Simulation summary

| crystal | space group | system | method | remark | result |
|---|---|---|---|---|---|
| orthorhombic TiCuB(001) slab | Cmcm, orthorhombic | 6.0 Å slab | DFT (LDA) | doubtful: it includes the strain energy of another functional's geometry | surface energy 3.3 J/m2 |
| tetragonal Ba₃CaMg₄P₄H₄ | I4mm, tetragonal | - | DFT-r2SCAN | - | calculated band gap 1.8 eV |
| Ag4SSe | P4mm | Zn substituting for Ag, 1 in 16 | DFT-r2SCAN | - | substitution energy 0.7 eV |
| monoclinic Y₆SbTe₃S₂(010) slab | C2/m, monoclinic | 18.5 Å slab | HISS | - | work function 2.8 eV |
| hexagonal Mg₃Y₃Ir₂Au(101̄0) slab | P6̄2m, hexagonal | 12.7 Å slab | v2-sregTM | - | density of states within about 0.2 eV of the Fermi level 0.649 states/eV per atom |
| monoclinic La₆P₅S(010) slab | C2/m, monoclinic | 6.3 Å slab | r²SCAN+D4 | - | surface energy 1.6 J/m2 |
| tetragonal MnFe₄Al₃(110) slab | P4/mmm, tetragonal | 7.9 Å slab | DFT-HSE06 | doubtful | work function 4.6 eV |
| cubic Fe₂Al₃Si | Fd3̄m, cubic | Ge incorporated on the Al sublattice, 1 of 12 replaced | DFT-PBEsol | - | density of states within about 0.4 eV of the Fermi level 0.590 states/eV per atom |
| monoclinic Hf₂S₂SeTe | Pm, monoclinic | - | PET-OMat-S+D3(BJ) (machine-learned potential) | without LO-TO splitting | highest zone-center phonon 309 cm-1 |
| La2Y4Sn3O2 | I4/mmm | - | DFT-PBEsol | - | volume 25 Å³/atom |
| tetragonal Zr₂TiNi(110) slab | P4mm, tetragonal | 6.5 Å slab | AM05 | - | surface energy 2.0 J/m2 |
| monoclinic ZrNi₂Te₃ | P2₁/m, monoclinic | - | BEEF-vdW | - | formation energy -0.5 eV/atom |